DFT results

Task: estimate the r²SCAN+rVV10 result for the (010) surface of Cu2HgSiS4 (space group Pmn21).
Answer: ionization energy 5.3 eV

Task: estimate the r²SCAN result for the (111) surface of Ca2TiO4 (space group Pbam).
Answer: ionization energy 4.8 eV

Q: What does r²SCAN give for the (010) surface of Mg2GaAsN4 (space group Pmn21)?
A: The ionization energy is 4.7 eV.

Task: estimate the r²SCAN result for the (0001) surface plane of BaHf(BO₃)₂ (space group R-3).
Answer: ionization energy 4.3 eV

Task: estimate the r²SCAN result for the (100) surface of Ti3SnO8 (space group Cmmm).
Answer: ionization energy 7.7 eV

Task: estimate the r²SCAN result for the (10-4) surface plane of scandium titanium oxide Sc₄Ti₃O₁₂ (space group P-1).
Answer: ionization energy 6.7 eV

Task: estimate the r²SCAN result for the (01-12) surface of AgAu3S2 (space group R-3m).
Answer: ionization energy 5.9 eV

Task: estimate the r²SCAN result for the (10-11) surface of B6As (space group R-3m).
Answer: ionization energy 5.9 eV

Q: What does r²SCAN give for the (10-10) surface plane of wurtzite MgSe?
A: The ionization energy is 6.4 eV.

Task: estimate the r²SCAN result for the (001) surface plane of orthorhombic Sr₂Ge (space group Pnma).
Answer: ionization energy 2.5 eV

Q: What does r²SCAN+rVV10 give for the (110) surface plane of calcium tin telluride CaSn₄Te₅ (space group I4/mmm)?
A: The ionization energy is 4.4 eV.

Task: estimate the r²SCAN+rVV10 result for the (100) surface plane of N₆SO₂ (space group C2/c).
Answer: ionization energy 8.0 eV